First-principles data

Ni3Te2Se4 (010) in C2/m, no. 12, t_film = 3.7 Å; r2SCAN meta-GGA; mean distance to the nearest neighbour 2.247 Å; distance between the film's outermost nuclei 2.377 Å; shortest distance between two atoms 2.183 Å
OsKOCl4 in C2/m, no. 12, sheet, 2 layers thick; r²SCAN+D3(BJ); mean distance to the nearest neighbour 2.315 Å; height between the outermost atoms 9.162 Å; mean spacing of the layers 5.815 Å
NiCa2 (001) in Cmcm, no. 63, t_film = 9.9 Å; DFT (PBEsol); mean distance to the nearest neighbour 2.644 Å; distance between the film's outermost nuclei 8.389 Å; shortest distance between two atoms 2.244 Å
HgCs4P2 (11-20) in R-3m, no. 166, t_film = 9.2 Å; HSE06 hybrid DFT; mean distance to the nearest neighbour 3.019 Å; distance between the film's outermost nuclei 6.374 Å; shortest distance between two atoms 2.391 Å